DFT results

tetragonal spinel MnV2O4 (space group I4_1/amd), cobalt atom occupying a vanadium lattice site, 1 in 8 / PBEsol (remark: not the ground state) / substitution energy E_sub 2.49 eV